Computed values

rhombohedral CoRuF6 (R-3, #148) by r2SCAN => net magnetic moment μ 0.0 μB per atom
monoclinic NdFeGe2 (P21/m, #11) by LDA (remark: 4f moments left out) => net magnetic moment μ 0.0 μB per atom
orthorhombic BaNi2Si2 (Cmcm, #63) by r2SCAN => net magnetic moment μ 0.0 μB per atom
tetragonal Mg2Au6Ga (P42/mnm, #136) by r2SCAN => net magnetic moment μ 0.0 μB per atom
hexagonal Y2Co2I (P63/mmc, #194) by r2SCAN (remark: the magnetic order is undecided) => net magnetic moment μ 0.6 μB per atom
rhombohedral NdW6Te8 (R-3, #148) by r2SCAN+rVV10 (remark: 4f moments left out) => net magnetic moment μ 0.0 μB per atom
GaNb3O9 (Pmc21) by r2SCAN => net magnetic moment μ 0.0 μB per atom
BiSc3Te2 (Cmcm) by r2SCAN+rVV10 => net magnetic moment μ 0.0 μB per atom
EuSnI4 (P2/m) by r2SCAN (remark: the magnetic order is undecided) => net magnetic moment μ 1.2 μB per atom
monoclinic ordered Sc0.125Ga0.875N (Cm, #8) by r2SCAN => net magnetic moment μ 0.0 μB per atom
Sr2Ca2P2O (I4/mmm) by r2SCAN => net magnetic moment μ 0.0 μB per atom
cubic Fe2IrGa (F-43m, #216) by r2SCAN => net magnetic moment μ 1.4 μB per atom
orthorhombic ordered CdTe0.25Se0.75 (Pmm2, #25) by r2SCAN+rVV10 => net magnetic moment μ 0.0 μB per atom
cubic ZrCu4In (F-43m, #216) by r2SCAN+rVV10 => net magnetic moment μ 0.0 μB per atom
NpCuPO (P4/nmm) by r2SCAN => net magnetic moment μ 0.0 μB per atom
YCu2 (I4/mmm) by r2SCAN => net magnetic moment μ 0.0 μB per atom